Calculated properties

PBE+D3(BJ) run on GaSe, freestanding sheet, double layer, 180° relative rotation, Se facing a hollow of the other layer finished: interlayer binding energy of the bilayer = 0.296 J m-2
PBE+D3(BJ) run on GaTe, sheet, two layers, parallel, Te over a hollow finished: interlayer binding energy of the bilayer = 0.305 J m-2
LDA run on PbSe, freestanding sheet, double layer, 180° relative rotation, Pb facing a hollow of the other layer finished: interlayer binding energy of the bilayer = 0.308 J m-2
PBE+D3(BJ) run on GaS, freestanding sheet, 2L, θ = 180°, S atop Ga finished: interlayer binding energy of the bilayer = 0.277 J m-2
r2SCAN+rVV10 run on Bi2Te3, freestanding sheet, 2L, θ = 180°, Te atop Te finished: interlayer binding energy of the bilayer = 0.157 J m-2
PBE+D3(BJ) run on MgCl2, freestanding sheet, 2L, θ = 180°, Cl atop Cl finished: interlayer binding energy of the bilayer = 0.133 J m-2
PBE+D3(BJ) run on MoSe2, freestanding sheet, parallel-stacked bilayer, Se on top of Se finished: interlayer binding energy of the bilayer = 0.349 J m-2
PET-OMAD-S+D3(BJ) (machine-learned potential) run on InGaSeTe, sheet, two layers, parallel, Se over Te finished: interlayer binding energy of the bilayer = 0.332 J m-2